crystal, symmetry, case, functional, strain energy Es [meV per atom], half-trace of the in-plane stress tensor (compression negative) [GPa]
Ruddlesden–Popper Li2SrNb2O7, "I4/mmm, tetragonal", +1% biaxial strain in the (001) plane, PET-MAD-S 1.6 (machine-learned potential), 2.309, 3.132